First-principles data

## amorphous In-Ga oxide (In:Ga = 3:1), In atom (bonded to 4 O at 2.06 to 2.13 Å), defect-free, quenched sample 1
LAK on r²SCAN geometries results
remark: such values missed their lab check, which had only other elements; a learned potential made the glass
¹¹⁵In NQCC (C_Q): -181 MHz

## amorphous oxide with a metal composition of In:Ga:Zn = 4:1:1, In atom (bonded to 6 O at 2.05 to 2.64 Å), defect-free, quenched sample 4
r²SCAN with semicore states results
remark: such values missed their lab check, which had only other elements; a learned potential made the glass
¹¹⁵In NQCC (C_Q): 267 MHz

## low-density amorphous InGaZnO4 (5.53 g/cm³), In atom (with a share of the trapped electrons; neighbours O at 2.04, 2.10, 2.29 and 2.37 Å; nearest metal Ga at 2.59 Å; 1.54 Å from the defect) at an O vacancy (charge 0; the missing O was bonded to 3 In and 1 Ga; nearest metals In at 1.5 Å, Ga at 1.8 Å, In at 2.6 Å, In at 2.7 Å and Ga at 3.2 Å)
HSE06 on r²SCAN geometries results
remark: such values missed their lab check, which had only other elements; a learned potential made the glass; includes a lasting rearrangement of the glass
¹¹⁵In NQCC (C_Q): 232 MHz
asymmetry η_Q of the quadrupole coupling tensor: 0.79

## amorphous In-Ga-Zn oxide (In:Ga:Zn = 1:3:2), In atom (bonded to 6 O; to 5 O without the defect; 3.83 Å from the defect) at an O vacancy holding one H (charge -1; as H on metal; the missing O was bonded to 3 Ga and 1 Zn; nearest metals Ga at 2.0 Å, Ga at 2.2 Å, Ga at 2.4 Å, Zn at 2.4 Å and Ga at 3.0 Å)
LAK on r²SCAN geometries results
remark: such values missed their lab check, which had only other elements; a learned potential made the glass; it may ionize in a larger cell; metals trap two of the electrons, and in HSE06 such forms are almost never as stable as charge +1; includes a lasting rearrangement of the glass
¹¹⁵In NQCC (C_Q): 213 MHz

## indium zinc oxide (amorphous, 1 In per 1 Zn), In atom (bonded to 6 O at 2.12 to 2.30 Å), defect-free, quenched sample 4
r²SCAN with semicore states results
remark: such values missed their lab check, which had only other elements; a learned potential made the glass
¹¹⁵In NQCC (C_Q): -153 MHz

## amorphous In-Ga oxide (In:Ga = 2:1), In atom (bonded to 6 O; 2.67 Å from the defect) at interstitial H (charge -1; as a hydroxyl; nearest metals Ga at 2.4 Å, In at 2.4 Å, Ga at 2.4 Å, In at 2.7 Å and Ga at 2.7 Å)
r2SCAN meta-GGA results
remark: such values missed their lab check, which had only other elements; a learned potential made the glass; the structure isn't a minimum in HSE06; metals trap two of the electrons, and in HSE06 such forms are almost never as stable as charge +1
¹¹⁵In NQCC (C_Q): -251 MHz
asymmetry η_Q of the quadrupole coupling tensor: 0.36

## amorphous oxide with a metal composition of In:Ga:Zn = 10:1:1, In atom (with a share of the trapped electrons; neighbours O at 2.15, 2.21, 2.24, 2.27 and 2.42 Å; nearest metal In at 3.20 Å; 1.81 Å from the defect) at an O vacancy (charge 0; the missing O was bonded to 3 In; nearest metals In at 1.8 Å, In at 1.8 Å, In at 3.0 Å, In at 3.2 Å and In at 3.5 Å)
LAK on r²SCAN geometries results
remark: such values missed their lab check, which had only other elements; a learned potential made the glass
¹¹⁵In NQCC (C_Q): -160 MHz
asymmetry η_Q of the quadrupole coupling tensor: 0.14

## amorphous oxide with a metal composition of In:Ga:Zn = 5:1:3, In atom (bonded to 6 O; 2.79 Å from the defect) at interstitial H (charge +1; as a hydroxyl; nearest metals Zn at 2.6 Å, In at 2.8 Å, Zn at 2.8 Å, In at 2.9 Å and Ga at 3.0 Å)
LAK on r²SCAN geometries results
remark: such values missed their lab check, which had only other elements; a learned potential made the glass; includes a lasting rearrangement of the glass
¹¹⁵In NQCC (C_Q): 246 MHz

## amorphous oxide with a metal composition of In:Ga:Zn = 1:4:1, In atom (bonded to 6 O at 2.09 to 2.29 Å), defect-free, quenched sample 2
r2SCAN meta-GGA results
remark: such values missed their lab check, which had only other elements; a learned potential made the glass
¹¹⁵In NQCC (C_Q): -182 MHz
asymmetry η_Q of the quadrupole coupling tensor: 0.73

## amorphous oxide with a metal composition of In:Ga:Zn = 2:2:1, In atom (with a share of the trapped electrons; neighbours O at 2.11, 2.21, 2.27 and 2.27 Å; nearest metal Ga at 2.58 Å; 4.55 Å from the defect) at interstitial H (charge -1; as a hydroxyl; nearest metals Zn at 2.4 Å, Ga at 2.5 Å, In at 2.5 Å, In at 3.0 Å and Ga at 3.2 Å)
r2SCAN meta-GGA results
remark: such values missed their lab check, which had only other elements; a learned potential made the glass; it may ionize in a larger cell; metals trap two of the electrons, and in HSE06 such forms are almost never as stable as charge +1
¹¹⁵In NQCC (C_Q): -330 MHz
asymmetry η_Q of the quadrupole coupling tensor: 0.49

## amorphous In-Ga-Zn oxide (In:Ga:Zn = 3:1:1), In atom (bonded to 5 O; 3.20 Å from the defect) at an O vacancy holding two H (charge +2; as one H on metal and a hydroxyl; the missing O was bonded to 3 In and 1 Ga; nearest metals Ga at 1.7 Å, In at 2.3 Å, In at 2.6 Å, In at 2.9 Å and In at 3.3 Å)
HSE06 on r²SCAN geometries results
remark: such values missed their lab check, which had only other elements; a learned potential made the glass
¹¹⁵In NQCC (C_Q): 253 MHz

## indium zinc oxide (amorphous, 5 In per 1 Zn), In atom (bonded to 6 O; 2.80 Å from the defect) at interstitial H (charge +1; as a hydroxyl; nearest metals In at 2.5 Å, In at 2.7 Å, In at 2.8 Å, In at 2.8 Å and In at 2.9 Å)
r2SCAN meta-GGA results
remark: such values missed their lab check, which had only other elements; a learned potential made the glass
¹¹⁵In NQCC (C_Q): 197 MHz
asymmetry η_Q of the quadrupole coupling tensor: 0.64

## indium gallium oxide (amorphous, 1 In per 1 Ga), In atom (bonded to 6 O at 2.10 to 2.47 Å), defect-free, quenched sample 1
r²SCAN with semicore states results
remark: such values missed their lab check, which had only other elements; a learned potential made the glass; the sign means little, as η is near 1
¹¹⁵In NQCC (C_Q): 169 MHz

## indium gallium oxide (amorphous, 1 In per 2 Ga), In atom (bonded to 6 O at 2.09 to 2.49 Å), defect-free, quenched sample 1
HSE06 on r²SCAN geometries results
remark: such values missed their lab check, which had only other elements; a learned potential made the glass
¹¹⁵In NQCC (C_Q): -300 MHz

## amorphous oxide with a metal composition of In:Ga:Zn = 1:2:1, In atom (bonded to 5 O at 2.06 to 2.16 Å), defect-free, quenched sample 2
r2SCAN meta-GGA results
remark: such values missed their lab check, which had only other elements; a learned potential made the glass
¹¹⁵In NQCC (C_Q): 152 MHz
asymmetry η_Q of the quadrupole coupling tensor: 0.23

## amorphous oxide with a metal composition of In:Ga:Zn = 3:1:2, In atom (bonded to 5 O; 2.66 Å from the defect) at interstitial H (charge +1; as a hydroxyl; nearest metals Zn at 2.4 Å, In at 2.7 Å, In at 2.7 Å, In at 2.7 Å and Ga at 3.4 Å)
LAK on r²SCAN geometries results
remark: such values missed their lab check, which had only other elements; a learned potential made the glass
¹¹⁵In NQCC (C_Q): -75 MHz

## amorphous In-Ga-Zn oxide (In:Ga:Zn = 4:2:3), In atom (bonded to 5 O; to 6 O without the defect; 2.41 Å from the defect) at an O vacancy (charge +2; the missing O was bonded to 2 In, 1 Ga and 1 Zn; nearest metals Zn at 2.0 Å, In at 2.3 Å, In at 2.4 Å, Ga at 2.5 Å and Ga at 2.7 Å)
HSE06 on r²SCAN geometries results
remark: such values missed their lab check, which had only other elements; a learned potential made the glass; the sign means little, as η is near 1
¹¹⁵In NQCC (C_Q): -147 MHz

## amorphous In-Zn oxide (In:Zn = 2:1), In atom (bonded to 6 O at 2.13 to 2.25 Å), defect-free, quenched sample 2
r2SCAN meta-GGA results
remark: such values missed their lab check, which had only other elements; a learned potential made the glass
¹¹⁵In NQCC (C_Q): 158 MHz
asymmetry η_Q of the quadrupole coupling tensor: 0.07

## amorphous oxide with a metal composition of In:Ga:Zn = 2:1:1, In atom (with a share of the trapped electrons; neighbours O at 2.11, 2.13 and 2.31 Å; nearest metal In at 2.95 Å; 3.27 Å from the defect) at interstitial H (charge -1; as a hydroxyl; nearest metals In at 2.4 Å, In at 2.6 Å, Zn at 2.6 Å, In at 2.6 Å and In at 3.3 Å)
HSE06 on r²SCAN geometries results
remark: such values missed their lab check, which had only other elements; a learned potential made the glass; it may ionize in a larger cell; metals trap two of the electrons, and in HSE06 such forms are almost never as stable as charge +1
¹¹⁵In NQCC (C_Q): 312 MHz
asymmetry η_Q of the quadrupole coupling tensor: 0.58

## amorphous In-Ga-Zn oxide (In:Ga:Zn = 5:1:6), In atom (bonded to 5 O; to 6 O without the defect; 2.22 Å from the defect) at an O vacancy (charge 0; the missing O was bonded to 3 In; nearest metals In at 1.3 Å, In at 2.2 Å, In at 3.0 Å, Zn at 3.3 Å and In at 3.3 Å)
r2SCAN meta-GGA results
remark: such values missed their lab check, which had only other elements; a learned potential made the glass; includes a lasting rearrangement of the glass
¹¹⁵In NQCC (C_Q): -210 MHz
asymmetry η_Q of the quadrupole coupling tensor: 0.84

## indium zinc oxide (amorphous, 1 In per 2 Zn), In atom (bonded to 4 O; to 6 O without the defect; 2.47 Å from the defect) at an O vacancy (charge 0; the missing O was bonded to 4 In; nearest metals In at 1.7 Å, In at 1.8 Å, In at 2.5 Å, Zn at 2.9 Å and In at 2.9 Å)
LAK on r²SCAN geometries results
remark: such values missed their lab check, which had only other elements; a learned potential made the glass; includes a lasting rearrangement of the glass
¹¹⁵In NQCC (C_Q): -265 MHz

## indium zinc oxide (amorphous, 1 In per 3 Zn), In atom (bonded to 5 O; to 6 O without the defect; 2.66 Å from the defect) at an O vacancy (charge +2; the missing O was bonded to 2 In and 2 Zn; nearest metals Zn at 1.8 Å, Zn at 2.4 Å, In at 2.6 Å, Zn at 2.6 Å and In at 2.7 Å)
LAK on r²SCAN geometries results
remark: such values missed their lab check, which had only other elements; a learned potential made the glass
¹¹⁵In NQCC (C_Q): 331 MHz